boron nitride (BN) [F-43m], substitutional cobalt impurity at the boron site, charge -1, 3 unpaired electrons; hybrid DFT (HSE06); distance between Co and its 4 nearest N neighbours: 1.80 Å; Co–N bond-stretching force constant (4 nearest N neighbours): 21.2 eV/Å²
gallium mononitride (GaN), substitutional cobalt impurity at the gallium site, charge -1, 3 unpaired electrons; hybrid DFT (HSE06); distance between Co and its 3 nearest N neighbours: 2.01 Å; Co–N bond-stretching force constant (3 nearest N neighbours): 6.1 eV/Å²; 4th shortest Co–N interatomic distance: 2.03 Å; spring constant along the line from cobalt to the 4th closest nitrogen atom: 5.6 eV/Å²